Calculated properties

Compound & Symmetry & Functional & Result \\
\hline
tristrontium phosphate (Sr3(PO4)2) & Cmce & r2SCAN with spin–orbit coupling & valence-band spin splitting 0.00 meV; VB spin-splitting coefficient α 0.00 eV Å; SOC-induced conduction-band spin splitting 0.00 meV; spin-splitting parameter α of the conduction band 0.00 eV Å \\
SnTeSe4 & C2/m & r2SCAN with spin–orbit coupling & valence-band spin splitting 0.00 meV; VB spin-splitting coefficient α 0.00 eV Å; SOC-induced conduction-band spin splitting 0.00 meV; spin-splitting parameter α of the conduction band 0.00 eV Å \\
C4H10Cl2N10Zn & C2/c & r2SCAN with spin–orbit coupling & valence-band spin splitting 0.00 meV; VB spin-splitting coefficient α 0.00 eV Å; SOC-induced conduction-band spin splitting 0.00 meV; spin-splitting parameter α of the conduction band 0.00 eV Å \\
MgCa2SbAs & Cmc21 & r2SCAN with spin–orbit coupling & valence-band spin splitting 16 meV; VB spin-splitting coefficient α 0.43 eV Å; SOC-induced conduction-band spin splitting 0.00 meV \\
lithium hexahydroxyplatinate (Li2Pt(OH)6) & P-3 & r2SCAN with spin–orbit coupling & valence-band spin splitting 0.00 meV; VB spin-splitting coefficient α 0.00 eV Å; SOC-induced conduction-band spin splitting 0.00 meV; spin-splitting parameter α of the conduction band 0.00 eV Å \\
C15H22O3 & P1 & r2SCAN with spin–orbit coupling & valence-band spin splitting 0.00 meV; SOC-induced conduction-band spin splitting 0.00 meV \\
Ta2Zn3O8 & C2/c & r2SCAN with spin–orbit coupling & valence-band spin splitting 0.00 meV; VB spin-splitting coefficient α 0.00 eV Å; SOC-induced conduction-band spin splitting 0.00 meV; spin-splitting parameter α of the conduction band 0.00 eV Å \\
Rb6H2ICl3 & C2/m & r2SCAN with spin–orbit coupling & valence-band spin splitting 0.00 meV; VB spin-splitting coefficient α 0.00 eV Å; SOC-induced conduction-band spin splitting 0.00 meV; spin-splitting parameter α of the conduction band 0.00 eV Å \\
AuBiS2 & P1 & r2SCAN with spin–orbit coupling & valence-band spin splitting 40 meV; SOC-induced conduction-band spin splitting 280 meV; spin-splitting parameter α of the conduction band 1.5 eV Å \\
CuRb2CsO2 & I4/mmm & r2SCAN with spin–orbit coupling & valence-band spin splitting 0.00 meV; VB spin-splitting coefficient α 0.00 eV Å; SOC-induced conduction-band spin splitting 0.00 meV; spin-splitting parameter α of the conduction band 0.00 eV Å \\
CaBi2O4 & R3m & r2SCAN with spin–orbit coupling & valence-band spin splitting 10 meV; SOC-induced conduction-band spin splitting 19 meV; spin-splitting parameter α of the conduction band 0.38 eV Å \\
C6H10O & P212121 & r2SCAN with spin–orbit coupling & valence-band spin splitting 0.00 meV; SOC-induced conduction-band spin splitting 1 meV \\